Simulation summary

[r2SCAN+D3(BJ)] Cd2Zr2P3Cl3 [C2/m], on the lattice of Cd2Ti2P3Cl3: calculated minimum direct band gap = 0.839 eV
[GGA-PBEsol] Sc6GaN7 [Immm], +0.5% biaxial strain in the (001) plane: calculated minimum direct band gap = 0.412 eV
[HSE] ordered In0.5Al0.5Sb [P3m1], -1% biaxial strain in the (0001) plane: calculated minimum direct band gap = 1.040 eV
[SCAN] ordered InP0.2As0.8 [I-4], -3% uniaxial strain along [100]: calculated minimum direct band gap = 0.195 eV
[HSE06@PBE] ordered MoS0.5Se1.5 [P-3m1], -0.75% biaxial strain in the (0001) plane: calculated minimum direct band gap = 1.937 eV
[r2SCAN+D3(BJ)] ordered In0.5Ga0.5AlSe3 [R3], +2% uniaxial strain along [11-20], other dimensions held: calculated minimum direct band gap = 0.774 eV
[HSE06@PBE] PbGeO2 [Cm]: calculated minimum direct band gap = 2.511 eV
[HSE] LiBaAs (lithium barium arsenide) [P-6m2], +2.4% biaxial strain in the (0001) plane, other dimensions held: calculated minimum direct band gap = 1.199 eV
[WC] NaBiF2Cl2 [P4mm]: calculated minimum direct band gap = 2.584 eV
[r2SCAN+rVV10] ordered MgSn0.5Si0.5N2 [I-4], +0.75% biaxial strain in the (100) plane: calculated minimum direct band gap = 2.682 eV
[SCAN] ScLuAl2S6 (scandium lutetium aluminum sulfide) [P21/c]: calculated minimum direct band gap = 1.477 eV
[PBE+D3] Na5AgF6 (sodium silver fluoride) [P2/m], +1.6% uniaxial strain along [100]: calculated minimum direct band gap = 2.578 eV
[HSE06@PBE] SiSbAsO7 [P63], at 5 GPa: calculated minimum direct band gap = 4.036 eV
[HSE06@PBE] SiGe [Ama2], -2% uniaxial strain along [010] (remark: doubtful: the step to a band edge, which was taken from another method's bands, may not hold here): calculated minimum direct band gap = 0.780 eV
[GW (G₀W₀@PBEsol)] GaBN2 [P-4m2]: calculated minimum direct band gap = 4.873 eV
[GW (G₀W₀@PBE)] 1T-HfS2 [P-3m1]: calculated minimum direct band gap = 2.693 eV